Computed values

With rev-vdW-DF2, we obtain for B in place of one Si atom 2.7 Å below the Si-terminated hexagonal MoSi2(10-11) surface a B height above the topmost atoms of the clean surface of -2.71 Å, an off-center displacement of B of 0.03 Å, a nearest B–Si separation of 2.36 Å, a nearest B–Mo separation of 2.46 Å, a Bader charge on B of -0.56 e and a Δr_max (host atoms) of 0.23 Å.
With rev-vdW-DF2, we obtain for substitutional B at a lattice site 2.3 Å below the stepped Ru(101̄5) surface a B height above the topmost atoms of the clean surface of -2.11 Å, an off-center displacement of B of 0.70 Å, a nearest B–Ru separation of 2.22 Å, a Bader charge on B of 0.01 e and a Δr_max (host atoms) of 0.27 Å.